{"formula": "Si2GeAl", "sg": "Cm", "xc": "PET-OMAD-S (machine-learned potential)", "formation enthalpy [eV per atom]": 0.17}
{"formula": "ordered Mg1.5Zn0.5Ag", "sg": "#65", "xc": "PBEsol", "formation enthalpy [eV per atom]": -0.19}
{"formula": "Cd3Al3Bi3SeS2", "sg": "#8", "xc": "r2SCAN+D4+SOC", "remark": "doubtful: it includes the strain energy of another functional's geometry", "formation enthalpy [eV per atom]": -0.41}
{"formula": "Sc3IrGa2AlGe2", "sg": "Amm2", "xc": "HSE06", "formation enthalpy [eV per atom]": -0.94}
{"formula": "Sr2PdZn", "sg": "#160", "xc": "HSE06", "formation enthalpy [eV per atom]": -0.51}
{"formula": "Ta2Ti2CN", "sg": "#156", "xc": "r2SCAN+SOC", "formation enthalpy [eV per atom]": -1.00}
{"formula": "Sr2Mg4BiSb3", "sg": "#38", "xc": "r2SCAN+rVV10", "remark": "doubtful: it includes the strain energy of another functional's geometry", "formation enthalpy [eV per atom]": -0.76}
{"formula": "Ti3MoCN3", "sg": "R3m", "xc": "HSE06", "remark": "doubtful: it includes the strain energy of another functional's geometry", "formation enthalpy [eV per atom]": -1.30}
{"formula": "LiInS2", "sg": "P-3m1", "xc": "HSE06", "formation enthalpy [eV per atom]": -0.97}
{"formula": "Ta4CP2N", "sg": "#164", "xc": "PBEsol", "formation enthalpy [eV per atom]": -0.86}
{"formula": "CGe2", "sg": "#141", "xc": "PET-MAD-S 1.6 (machine-learned potential)", "formation enthalpy [eV per atom]": 0.56}
{"formula": "TiNbAlC", "sg": "#186", "xc": "SCAN+rVV10", "formation enthalpy [eV per atom]": -0.75}